With transition-state theory on HSE06-D3(BJ)//r2SCAN+rVV10 with a ωB97M-V cluster correction, we obtain for the etch step (*O)3SiF + HCl(g) → (*O)2SiClF + *OH (HCl breaking the Si-O back bond) on a-SiO2 (1.4 free OH nm⁻²) (at the Si that starts bonded to F at 1.58, O at 1.63, O at 1.63 and O at 1.65 Å, whose 1.65 Å bond breaks, 1.45 nm² cell) (remark: r2SCAN+rVV10 missed its lab check on barriers; one patch of a glass that a learned potential made; one site of one small amorphous model; other bonds change too; the surface is metastable, as it has a lower form) a log₁₀[r(1 Torr, 25 °C)/s⁻¹] for reaction from the gas phase (r per free site) of -16.4, a log₁₀[r(1 Torr, 250 °C)/s⁻¹] for reaction from the gas phase (r per free site) of -8.4, a log₁₀[r(1 Torr, 600 °C)/s⁻¹] for reaction from the gas phase (r per free site) of -4.1, a log10(k/s⁻¹) for barrier crossing from the adsorbed state at 25 °C of -12.5, a log10(k/s⁻¹) for barrier crossing from the adsorbed state at 250 °C of -1.9 and a log10(k/s⁻¹) for barrier crossing from the adsorbed state at 600 °C of 3.7.

Calculations on the reaction GeH4(g) + H* → GeH3* + H2(g) (exchange with a surface group; the molecule's Ge atom gives one of its own H atoms to the leaving group, and takes the surface's) at a surface Si atom on Si(001)-(2×1):H (2.36 nm² cell) with transition-state theory on rev-vdW-DF2//r2SCAN+rVV10 (remark: not checked against measurements) yield a log10 of the gas-surface reaction rate in s⁻¹ per free site at a reactant gas pressure of 1 Torr and 400 °C of -8.2, a log10 of the gas-surface reaction rate in s⁻¹ per free site at a reactant gas pressure of 1 Torr and 600 °C of -5.1, a log10 of the gas-surface reaction rate in s⁻¹ per free site at a reactant gas pressure of 1 Torr and 800 °C of -3.1 and a log10 of the gas-surface reaction rate in s⁻¹ per free site at a reactant gas pressure of 1 Torr and 1000 °C of -1.7.